Simulation summary

crystal, symmetry, case, functional, remark, result
single hafnium adatom on the silicon (100)-(2×1) surface with one chlorine atom bonded to every dimer atom, -, -, rev-vdW-DF2, "the same calculation in r2SCAN+rVV10 missed its lab check on metal adatoms; the adatom is only metastable, as it can enter the surface; the adatom is metastable, as it's lower once it enters or rearranges the surface; it lies within the top layers, so is no ordinary adatom", energy of adsorption from the free atom (negative for stable adsorption) -3.836 eV
lone Cl ad-atom on Au(100), -, -, r2SCAN+rVV10, this method missed its lab check on barriers, lowest hopping diffusion barrier 0.133 eV
ferroelectric LiNbO3, R3c, Pt on Nb's site, HSE06, this charge state isn't settled, "shortest Pt–O bond length, q = -2 2.01 angstrom; displacement of Pt from the lattice site in charge state -2 0.17 angstrom; shortest Pt–O bond length, q = -3 2.00 angstrom; displacement of Pt from the lattice site in charge state -3 0.16 angstrom; shortest Pt–O bond length, q = -5 1.99 angstrom; displacement of Pt from the lattice site in charge state -5 0.16 angstrom"
amorphous In-Ga oxide (In:Ga = 1:5), -, "O atom (neighbours Ga at 1.86 Å (which has 5 O), Ga at 1.89 Å (3 O), In at 2.11 Å (5 O); 2.44 Å from the defect) at an O vacancy (charge 0; the missing O was bonded to 3 Ga; nearest metals Ga at 1.4 Å, Ga at 1.6 Å, Ga at 2.8 Å, Ga at 3.2 Å and Ga at 3.4 Å)", r2SCAN ΔSCF, not checked against measurements; a learned potential made the glass, "O 1s chemical shift in binding energy, referenced to the average of all O sites in the defect-free film -0.16 eV"
"O vacancy close to the SiO2/Si0.5Ge0.5(001) interface, with unstrained Si0.5Ge0.5", -, "0.1 Å into the Si0.5Ge0.5 from interface 1, total charge 0, reaction: Si-Si + H2 → Si-H + H-Si", HISS, one path at one site in one model; not checked against measurements, "back-reaction barrier, E_b,rev 2.01 eV"
IrO2 (iridium(IV) oxide), P4_2/mnm, "Cl_i center, alternative low-energy site, Cl kicks out a host O atom and occupies its site, coordinated by 3 Ir and 4 O, 0.26 Å from the nearest ideal O position, with host O displaced off-lattice", r²SCAN, -, "energy quantum of the softest of the three localised chlorine vibrations with the host held fixed 18 meV; Cl vibrational energy ħω (middle of three modes, frozen host lattice) 53 meV; highest vibrational mode energy ħω of Cl (host atoms fixed) 66 meV"
amorphous GaZnO_x (Ga/Zn = 5/1), -, "O atom (bonded to 3 Ga; 2.49 Å from the defect) at an O vacancy holding one H (charge +1; as H on metal; the missing O was bonded to 3 Ga; nearest metals Ga at 1.6 Å, Ga at 2.0 Å, Ga at 3.0 Å, Ga at 3.1 Å and Zn at 3.3 Å)", r²SCAN, "not checked against measurements; a learned potential made the glass; includes a lasting rearrangement of the glass; without the cell's charged background, about 0.2 eV higher per unit of positive charge; with the core hole its sign may differ", initial-state O 1s core-level shift (CLS) from the mean O binding energy in the defect-free film 0.39 eV; initial-state oxygen 1s core-electron binding energy minus that of the same atom without the defect 0.07 eV
Sn_3 on clean C54 TiSi2(001), -, unreacted with the surface, r2SCAN+rVV10, "this method missed its lab check; rests on an intact structure that is metastable against reacting with the surface; the thin slab distorts; the surface is metastable, as it has a lower form", energy difference between heaped or upright and flat-lying structures (former minus latter) 2.50 eV
reaction Hf(CH3)(Cp)* → Hf(CH3)* + (Cp)* on Si-terminated HfSi(210) (axes b < c < a), -, -, rev-vdW-DF2, "this method missed its lab check; the saddle has no imaginary mode on a rigid slab; the barrier may be too low, as DFT didn't follow the whole path; a much lower path may exist; DFT didn't follow the whole path", forward activation barrier from the adsorbed reactant 2.23 eV
dissociation AlH2(Me-amd)* → AlH2* + Me-amd* on the Co(0001) surface, -, "Me-amd: N,N'-dimethylacetamidinate", harmonic transition-state theory on optB88-vdW//rev-vdW-DF2, "the same calculation in rev-vdW-DF2 missed its lab check on barriers; only an estimate, as no saddle converged; a reactant or product has no intact minimum; further bonds break past the saddle", lg(k_fwd/s⁻¹) at 200 °C -1.7; lg(k_fwd/s⁻¹) at 300 °C 1.0; lg(k_fwd/s⁻¹) at 400 °C 2.8; log10 of the reaction probability per incident gas molecule at 300 °C 0.0
the reaction SiH2Cl2* → SiH2Cl* + Cl* on Co/Si-terminated CoSi(100) precovered with 1.9 (Cp) per nm², -, 1.56 nm² cell, rev-vdW-DF2, "this method missed its lab check on clean surfaces' barriers; the barrier may be too high, as the path starts above the reactants' lowest state; the clean surface's value is doubtful; the clean surface's cell may differ in width", "coverage-induced shift of the transition-state energy from its clean-surface value, both relative to the gas phase -0.14 eV"
the gas-phase protolysis Ti(CH3)2Cp2 + HI → Ti(CH3)2CpI + CpH, -, -, ωB97M-V//ωB97X-D3(BJ), this method missed its lab check on transition metals' reaction enthalpies, 298 K reaction enthalpy -8.8 kJ mol⁻¹; ΔG of reaction at 100 °C and 1 bar -30.8 kJ mol⁻¹; ΔG of reaction at 200 °C and 1 bar -36.4 kJ mol⁻¹; ΔG of reaction at 300 °C and 1 bar -41.9 kJ mol⁻¹; ΔG of reaction at 400 °C and 1 bar -47.3 kJ mol⁻¹
TaN (tantalum(III) nitride), P-6m2, "Br interstitial migration, in its stable configuration Br displaces N and occupies its site, along [001], where diffusion is fastest, Br2 pressure of 1 bar, dilute limit assumed, compound formation neglected", r2SCAN+rVV10 + harmonic transition-state theory on rescaled r2SCAN geometries and vibrations, "not checked against measurements; the small cell strains the interstitial, raising its energy; the small cell strains the saddle, raising its energy; a lower path may have been missed; reaching this path from the most stable site may cost more", base-10 logarithm of the permeability in atoms per meter per second at 100 °C -214.3; base-10 logarithm of the permeability in atoms per meter per second at 400 °C -111.2; base-10 logarithm of the permeability in atoms per meter per second at 800 °C -63.4
theta-aluminum(III) oxide, C2/m, "(F_O + F_O) complex, charge -1, spin 1/2, on the O site with 3 Al at a mean 1.83 Å and the O site with 3 Al at a mean 1.79 Å, about C1 symmetry, nucleus: O with 4 Al at 1.79 to 2.04 Å, 3.08 Å from the atom with the most spin", r2SCAN on HSE06 geometries, -, C_Q(¹⁷O) -1.22 MHz; Voronoi spin population of the atom 0.048 electrons
solid Ru(C8H10)(acac)2 (C8H10 has SMILES C1=CC2C=CC1CC2), -, "molecular solid, space group P21, 8 formula units in the primitive cell", PBE0-D4//rev-vdW-DF2, the same calculation in rev-vdW-DF2 missed its lab check on differences between like compounds, "magnitude of the static lattice energy (vibrations neglected) 113.7 kJ mol⁻¹; subl. enthalpy (298 K, ΔE_static − 2RT approximation) 108.8 kJ mol⁻¹; D4 dispersion contribution to the static sublimation energy 129.6 kJ mol⁻¹"
the reaction Hf(HI)(NH)I3* → Hf(NH)I3* + HI* on Hf/N-terminated HfN(100), -, -, rev-vdW-DF2, freeing the products takes more than this barrier; a reactant or product has no intact minimum, length of the breaking Hf-I bond in the transition state 4.37 angstrom; TS imaginary mode frequency with a frozen slab (absolute value) 10 cm⁻¹; q_Bader(ads) at the TS -1.07 e; E_ZPE(TS) − E_ZPE(IS) -0.01 eV
InSb (indium monoantimonide), F-43m, "(111) facet, 18.9 Å thick slab, stepped cut, 9.27 × 9.27 Å surface cell, γ = 60°, Sb atom 0.03 Å below the topmost atom on one of the two faces", r²SCAN, may depend on the slab's thickness, partial charge from Bader analysis -0.36 e; shortest antimony-indium distance 2.799 angstrom
"shorted FeCAP made of (001)-oriented Pca21 HfO2 and (111)-oriented, titanium-terminated TiN electrodes", -, "8 cation planes thick, rock-salt TiN strained to fit the film, abrupt single-domain model, polarization counted from cubic fluorite, with 1/2 O removed for each outermost cation at its top interface, polarized away from the top interface", LDA on r2SCAN+rVV10 geometries, not checked against measurements; includes any change in the interface's reconstruction, "uncorrected energy cost of removing oxygen from the stoichiometric interface, with O2 at 0 K as reference 5.94 eV per O removed"
reaction SiH2I2* → SiHI2* + H* on Ni-terminated δ-Ni2Si(100) (axes b < a < c) precovered with 2.9 CH2CHCH2 per nm², -, A = 1.05 nm², r2SCAN+rVV10//rev-vdW-DF2, "the same calculation in rev-vdW-DF2 missed its lab check on clean surfaces' barriers; the layer rearranges into a higher form than its reference, and a lower one may exist; it may split as it lands", forward activation barrier from the adsorbed reactant 0.10 eV
BH2I adsorbed on Mo(111), -, -, detailed balance with unit sticking on rev-vdW-DF2, "this method missed its lab check on binding energies; some starts fell apart, so it may be short-lived", base-10 logarithm of the desorption rate constant in s⁻¹ at 200 °C 9.1; base-10 logarithm of the desorption rate constant in s⁻¹ at 300 °C 10.1; base-10 logarithm of the desorption rate constant in s⁻¹ at 400 °C 10.8
VSi2 (vanadium disilicide), P6_222, "C interstitial migration, highest saddle point along the three-dimensional migration path, C adjacent to 2 Si and 2 V", r²SCAN, -, shortest carbon-silicon distance 1.81 angstrom; shortest carbon-vanadium distance 1.82 angstrom; d(C–nearest ideal Si site) 1.49 angstrom; jump length of C 1.43 angstrom
clean (110) surface of InAs, -, "Cl atom (in Cl3Ti; bonded to Ti; one of 3 alike) of the adsorbed product of the step TiCl4 → TiCl3* + Cl*, adsorbed at a surface density of 0.64 × 10¹⁴ per cm²", HSE06 ΔSCF on r2SCAN+rVV10 geometries, not checked against measurements; the product may have lower forms, Cl 2p3/2 XPS chemical shift referenced to the Cl atom bonded to Ti in the free TiCl4 molecule -1.80 eV
4H-SiC (P63mc) with Mg on 2.78% of the Si sites (1.3×10²¹ cm⁻³), -, "periodic array of neutral dopants, site beside 4 C (quasi-cubic), at the undoped r2SCAN lattice, site symmetry 3m, no spin-orbit coupling", TASK on r2SCAN geometries, "not checked against measurements; another form is close in energy, and other methods may prefer it; the valence band edge is ill-defined", "calculated band-centre energy of the second-lowest minority-spin gap-state band, referenced to the VBM 0.62 eV; calculated bottom of the second-lowest minority-spin impurity band in the forbidden gap, referenced to the valence band top 0.44 eV; calculated top of the second-lowest minority-spin impurity band in the gap above the valence band edge 0.72 eV; filling of the second-lowest minority-spin impurity band in the gap 0.0 %; share of the second-lowest minority-spin impurity band in the gap residing on Mg 5 %; share of the second-lowest minority-spin intragap impurity band carried by the host atoms adjacent to the Mg dopant 46 %"
wurtzite Zn0.67Mg0.33O:Ge with 4.17% cation-site substitution and 4.17% of cation sites vacant for charge compensation, -, "stress-free, Zn28Mg16Ge2O48 SQS supercell, one configuration", GGA-PBEsol, the same calculation in r2SCAN+rVV10 missed its lab check, optical dielectric constant normal to the c-axis 4.01; out-of-plane optical dielectric constant (parallel to c) 4.08
(101)-oriented alpha-cristobalite SiO2 with 4.9 Q3 Si-OH surface sites per nm², -, "band of the Si-O stretch of O bonded to Mo and Si (mixed with the Mo-O stretch of O bonded to Mo and Si; one mode per cell) at the reacting site after the step O-MoOCl3* + NH3 → O-MoOCl2(NH2)* + HCl (earlier: MoOCl4 binds at O-H and loses Cl as HCl), simulation cell of 1.6 nm²", r2SCAN+rVV10, such values missed their lab check in r2SCAN+rVV10; the product may have lower forms, harmonic normal-mode frequency 1013 cm⁻¹; harmonic frequency with H replaced by D 1006 cm⁻¹
product complex of the gas-phase abstraction MoH2(EtCp)2 + O → MoH(EtCp)2 + OH, -, S = 1, ωB97X-D3(BJ), -, "S − ΣS(free reactants) at 298 K, 1 bar -101.0 J/(mol K); length of the additional Mo-O bond between the two reactants 1.96 angstrom; Mayer bond order (MBO) of the additional Mo–O bond linking the reactants 0.97; Hirshfeld charge of the first reactant fragment 0.38 e; spin density summed over the first reactant's atoms 1.92"
amorphous InZnO_x (In/Zn = 2/1), -, "O atom (bonded to 3 In and 1 Zn at 2.04 to 2.28 Å) (the lower in coupling of 2 such), pristine, quenched model 7", r2SCAN with semicore states, such values missed their lab check; a learned potential made the glass, C_Q(¹⁷O) -1.33 MHz
Ge(111) surface with each topmost Ge atom bonded to one H atom, -, "etch step (*Ge)GeBr3 + HF(g) + H2O(g) → *GeH + GeBr3F(g) + H2O(g) (HF breaking the last Ge-Ge back bond, with H2O as the proton's relay), in-plane cell area of 1.25 nm²", rev-vdW-DF2//r2SCAN+rVV10, not checked against measurements, combined adsorption energy E_ads of both molecules in the pre-reaction complex (negative if favourable) -0.84 eV; reaction energy from separated reactants to separated products 0.66 eV; energy of the adsorbed products relative to the separated reactants 0.15 eV; energy required to desorb both gaseous products 0.51 eV
HfZrO4, P-1, "Pd on Zr's site, an ordered alloy", HSE06, -, "shortest Pd–O bond length, q = 0 1.93 angstrom; displacement of Pd from the lattice site in charge state 0 0.29 angstrom; shortest Pd–O bond length, q = -1 1.96 angstrom; displacement of Pd from the lattice site in charge state -1 0.30 angstrom; shortest Pd–O bond length, q = -2 1.96 angstrom; displacement of Pd from the lattice site in charge state -2 0.79 angstrom"
gas-phase dissociative electron attachment e⁻ + PdCl2(cod) → PdCl(cod) + Cl⁻, -, "cod: 1,5-cyclooctadiene", ωB97M-V//ωB97X-D3(BJ), not checked against measurements, thermodynamic threshold energy at 0 K -0.77 eV
cubic lanthanum sesquioxide, Ia-3, "Ca_La center, 24d site, 6-fold O coordination, mean distance 2.45 Å", HSE06, -, "shortest Ca–O bond length, q = +2 2.20 angstrom; displacement of Ca from the lattice site in charge state +2 0.53 angstrom; shortest Ca–O bond length, q = +1 2.34 angstrom; displacement of Ca from the lattice site in charge state +1 0.26 angstrom; shortest Ca–O bond length, q = -1 2.44 angstrom; displacement of Ca from the lattice site in charge state -1 0.02 angstrom"
IrSi (iridium monosilicide), Pnma, "Ar interstitial migration, along the migration path, Ar displaces a host Si atom and occupies its site", PBEsol on rescaled r2SCAN geometries, "not checked against measurements; the small cell strains the interstitial, raising its energy; the small cell strains the saddle, raising its energy; a lower path may have been missed", diffusion barrier along [010] without ZPE correction 1.97 eV; diffusion barrier along [010] with r2SCAN zero-point correction 1.96 eV